Computed values

chalcopyrite AgInSe2 in I-42d, Be substituting for Ag, 1 in 8
functional: DFT-HSE06
remark: doubtful: it includes the strain energy of another functional's geometry
substitution energy E_sub: 0.52 eV